PBEsol predicts that AlLuO<sub>3</sub> [R3m, #160] has a shear modulus (Hill average) of 85.49 GPa, a Young's modulus (Hill average) of 223.2 GPa, an elastic constant C11 of 275.5 GPa, an elastic constant C12 of 127.8 GPa and an elastic constant C13 of 154.7 GPa.

HSE06@PBE gives a 2D sheet of Ge<sub>4</sub>NH<sub>4</sub>Cl a calculated smallest direct gap of 2.095 eV.

PBEsol predicts that Al<sub>2</sub>Sc<sub>3</sub>Y<sub>2</sub>N<sub>7</sub> [R3m, #160] (+1% isotropic strain within the (0001) plane) has an energy relative to the unstrained cell of 3.034 meV/atom and a mean in-plane stress, positive in tension of 4.449 GPa.

r2SCAN+D3(BJ) predicts that ordered Sb<sub>2</sub>Se<sub>0.5</sub>Te<sub>2.5</sub> [Cm, #8] (at p = 4 GPa) has a lattice constant a of 14.84 Å, a lattice constant b of 4.131 Å, a lattice constant c of 9.327 Å, a density of 7.015 g/cm³ and a mean distance to the nearest neighbour of 2.810 Å.